{"formula": "CuI", "sg": "No. 164", "case": "holes", "xc": "r²SCAN + spin-orbit coupling", "maximum PF/τ at 300 K with a Seebeck coefficient of at least 100 μV/K in magnitude [×10¹⁰ W/(m K² s)]": 3.7}